First-principles data

Q: What does DFT-PBE give for GaAl4P5 in I-4m2 (+0.5% biaxial strain in the (001) plane)?
A: The V/N is 21.0 A^3/atom.